| crystal | space group | case | theory | remark | result | expt. |
|---|---|---|---|---|---|---|
| atomic H adsorbed on hydroxylated anatase TiO2(001), with 4.7 terminal OH per nm² | - | surface concentration 0.78E14 cm-2 | HSE06-D3//r2SCAN+rVV10 | not checked against measurements; the program warned about an electronic state; a self-trapped state could be lower; the gap nearly closes, so it's sensitive to the cell and method; the real surface's reconstruction is left out | adsorption energy (negative if bound) -2.20 eV; adsorption energy (against half a free H2 molecule) 0.07 eV | - |
| rock-salt TaC | Fm-3m | - | r2SCAN + SOC | not checked against measurements; the phonons aren't converged | electron-phonon coupling constant λ 1.08; transport electron-phonon coupling constant λ_tr 1.54; logarithmic average phonon energy ω_log 17.7 meV | electron–phonon coupling constant = 0.62 |
| amorphous HfO2 with 6.7 OH per 100 Å² of surface | - | reaction C4H7O2* + H* → C3H8 + CO2* at a full inhibitor layer of butanoic acid (bound by nPrCOOH + OH* → C4H7O2* + H2O; 5.0 per nm²), 1.19 nm² surface unit cell | optB88-vdW//r2SCAN+rVV10 | r2SCAN+rVV10 missed its lab check on layers' densities and losses; a product that is written as adsorbed lies loose; one patch of a glass that a learned potential made; other bonds change too | reaction energy (to the adsorbed products) 1.15 eV; reaction energy (to the separated products) 1.75 eV; desorption energy of the gaseous product 0.60 eV | - |
| dissociation of adsorbed CH3C(O)2CHC(CH3)O into adsorbed acetylacetonate and adsorbed O on Co(0001) | - | acac: acetylacetonate | optB88-vdW//rev-vdW-DF2 | the same calculation in rev-vdW-DF2 missed its lab check | activation barrier from the adsorbed reactant 0.09 eV | - |